[r²SCAN+rVV10] bare Mo(110) surface, inhibitor layer of tris(dimethylamino)(methyl)silane (bound by SiMe(NMe2)3 → SiC5H15N2* + C2H6N*), 1.54 nm² surface unit cell (remark: this method missed its lab check on layers' densities and losses): reaction energy per newly adsorbed molecule as the surface density rises from 0 to 0.7 molecules/nm² = -3.69 eV, reaction energy per newly adsorbed molecule as the surface density rises from 0.7 to 1.3 molecules/nm² = -3.00 eV, reaction energy per newly adsorbed molecule as the surface density rises from 1.3 to 2 molecules/nm² = 2.57 eV
[r²SCAN+rVV10 on rescaled PBEsol geometries] NiAl (Pm-3m), step along [011] on the Al-ended (100) surface, unreconstructed, one layer high (remark: this method missed its lab check; not converged with the slab's thickness or the k-mesh; sensitive to numerical error, as the lowest step costs so little): step energy per unit length normalized to that of the step along [010] = 6.16